Formula, Symmetry, Functional, Remark, Result
Fm-3m VH2(111)/4H SiC(10-10), -, r2SCAN+rVV10 with HSE06 band edges, this method failed a lab check: a barrier's change between two metals on one substrate, electron Schottky barrier 1.41 eV; hole Schottky barrier 1.73 eV
CaSi on top of InAlP2(110), -, r²SCAN, -, interfacial energy per unit area (γ_int) -0.129 J/m2
Fm-3m TiN(100)/Pm-3m LaAlO3(110), -, r2SCAN+rVV10, -, shortest interatomic distance across the interface 2.00 Å; interfacial dipole energy -0.156 eV
Fm-3m Pb(100)/P4/mmm Ca3BN3(110), -, r2SCAN+rVV10, this method failed a lab check: work of separation, work of separation 0.772 J/m2
P6_3/mmc PtSn(10-10)/I-42d ZnCN2(110), -, r2SCAN+rVV10, this method failed a lab check: work of separation, work of separation 0.613 J/m2
Hg0.125Cd0.125Mg0.75Te/Hg0.3125Mg0.6875Se0.3125Te0.6875 heterojunction on Zn0.1875Cd0.8125Te(001), -, HSE06 + SOC, -, conduction band lineup (Hg0.3125Mg0.6875Se0.3125Te0.6875 measured from Hg0.125Cd0.125Mg0.75Te) -0.584 eV; valence band lineup (Hg0.125Cd0.125Mg0.75Te measured from Hg0.3125Mg0.6875Se0.3125Te0.6875) -0.0988 eV; calculated energy gap of Hg0.125Cd0.125Mg0.75Te 2.23 eV; calculated energy gap of Hg0.3125Mg0.6875Se0.3125Te0.6875 1.55 eV
bilayer with MoSTe on top of WTeS, -, r2SCAN+rVV10 with HSE06 band edges, this method failed a lab check: barrier for holes, valence band lineup (WTeS measured from MoSTe) -1.19 eV
dinickel boride, I4/mcm, r²SCAN, -, shear modulus μ 114 GPa; elastic modulus (E) 300 GPa
1L-HfS2 supported on TiS2, -, r2SCAN+rVV10, -, unrelaxed W_sep 0.245 J/m2; out-of-plane spacing between the 2D layer and the electrode 3.27 Å; contact work function 5.90 eV; vacuum level shift on adding the 2D layer -0.0738 eV
P-3m1 ZrTe2(0001)/R-3m KYS2(0001), -, r2SCAN+rVV10, this method failed a lab check: work of separation, work of separation 0.356 J/m2
Pm-3m MgPd(110)/P4/mmm CoPt(100), -, r2SCAN+rVV10, -, work of separation 3.39 J/m2; shortest interatomic distance across the interface 2.58 Å; junction contact potential -0.627 eV
Pm-3m TiRu(100)/Immm Sr2PdO3(001), -, r2SCAN+rVV10, this method failed a lab check: work of separation, work of separation 2.55 J/m2
R3m InSe(0001)/Fdd2 TiP2S6(110), -, r2SCAN+rVV10, -, work of separation 0.146 J/m2; shortest interatomic distance across the interface 3.46 Å; interfacial dipole energy -0.174 eV
"Fm-3m Yb(110)/P-4m2 HgCdTe2(112) [zincblende (110)], coincidence cell 2", -, r2SCAN+rVV10, this method failed a lab check: work of separation, work of separation 2.16 J/m2
R-3m Ba3As2O8(0001)/R-3m Sr3V2O8(0001), -, r2SCAN+rVV10, -, work of separation 1.54 J/m2; shortest interatomic distance across the interface 2.66 Å; interfacial dipole energy -0.230 eV
CdZnO (Cd content 12.5%)/MgZnO (Mg content 18.75%) heterojunction on GaN(0001), -, HSE06 + SOC, this method failed a lab check: barrier for holes, valence band lineup (Cd0.125Zn0.875O measured from Mg0.1875Zn0.8125O) 0.173 eV
Pm-3m VRh3(100) on R-3m YOF(0001), -, r2SCAN+rVV10 with HSE06 band edges, this method failed a lab check: a barrier's change between two metals on one substrate, electron Schottky barrier 2.47 eV; hole Schottky barrier 4.19 eV
La8RhGe5, I-4, r²SCAN, -, ΔEf -0.90 eV atom⁻¹
"Fm-3m TaC(100)/Pm-3m ZrRu(100), coincidence cell 2", -, r2SCAN+rVV10, -, work of separation 5.09 J/m2; shortest interatomic distance across the interface 2.00 Å; junction contact potential -0.394 eV
Cmcm CaTi2O4(001) on Fm-3m LiBr(110), -, r2SCAN+rVV10 with HSE06 band edges, this method failed a lab check: a barrier's change between two metals on one substrate, electron Schottky barrier 1.36 eV; hole Schottky barrier 4.77 eV
"P2_1/m Ir4Si5(100)/P6_3/mmc Ru(0001), coincidence cell 2", -, r2SCAN+rVV10, -, work of separation 3.80 J/m2; shortest interatomic distance across the interface 2.31 Å; junction contact potential -0.433 eV
CaSi on top of Si(110), -, r²SCAN, -, interfacial energy per unit area (γ_int) 0.565 J/m2
I4/mcm CuAl2(110)/F-43m ZnSe(100), -, r2SCAN+rVV10 with HSE06 band edges, this method failed a lab check: a barrier's change between two metals on one substrate, electron Schottky barrier 0.995 eV; hole Schottky barrier 1.35 eV
film of P4/mmm TlAlF4(001) on P4/mbm RbAlF4(001), -, r2SCAN+rVV10 with HSE06 band edges, -, valence band lineup (TlAlF4 measured from RbAlF4) 2.12 eV; conduction band lineup (TlAlF4 measured from RbAlF4) -2.27 eV
R-3c Zr3O(0001)/P6_3/mmc WS2(0001), -, r2SCAN+rVV10, this method failed a lab check: work of separation, work of separation 2.39 J/m2
bilayer with SnSb2Te4 on top of PtTeS, -, HSE06 with r2SCAN's spin-orbit shift, "unreliable, as it has next to no gap", calculated energy gap of PtTeS 1.23 eV; calculated energy gap of SnSb2Te4 0.585 eV
"film of R-3m RbErO2(0001) on F-43m GaAs(100), coincidence cell 2", -, r2SCAN+rVV10 with HSE06 band edges, 4f levels left out, valence band lineup (RbErO2 measured from GaAs) 0.426 eV; conduction band lineup (RbErO2 measured from GaAs) 4.21 eV
Cmcm TiSi2(010)/P6_3/mmc MoTe2(0001), -, r2SCAN+rVV10, this method failed a lab check: work of separation, work of separation 1.01 J/m2
P4/nmm PrOBr(001) on P63/mmc WSe2(0001), -, r2SCAN+rVV10 with HSE06 band edges, 4f levels left out, valence band lineup (PrOBr measured from WSe2) -2.68 eV; conduction band lineup (PrOBr measured from WSe2) 1.28 eV
"film of F-43m BeSe(111)A on Fd-3m Ge(111), coincidence cell 4", -, r2SCAN+rVV10 with HSE06 band edges, -, valence band lineup (BeSe measured from Ge) -1.47 eV; conduction band lineup (BeSe measured from Ge) 1.20 eV
Pm-3m YMg(100) on Fd-3m MgIn2S4(100), -, r2SCAN+rVV10 with HSE06 band edges, this method failed a lab check: a barrier's change between two metals on one substrate, electron Schottky barrier 0.0255 eV; hole Schottky barrier 2.70 eV
Fm-3m BaTe(100) on I4/mmm Ba2HfS4(001), -, r2SCAN+rVV10 with HSE06 band edges, -, valence band lineup (BaTe measured from Ba2HfS4) 1.04 eV; conduction band lineup (BaTe measured from Ba2HfS4) 1.46 eV